DFT results

ωB97M-V/C-PCM//B3LYP-D4 predicts that the aqueous cleavage of the Si-N bond of Si(NH2)(OH)2-NH2 (a cluster model of silicon nitride) by OH⁻ with N(CH3)4⁺ (3 further explicit waters, etchant at 1 mol/L, its parts already together, associative path) (remark: this method missed its lab check; the change with temperature is unreliable; ωB97M-V's Si-N barriers are far below those from measured etch rates) has a log10 of the pseudo-first-order Eyring rate constant per bond in s⁻¹ at 80 °C and 1 mol/L preassociated etchant of 4.8.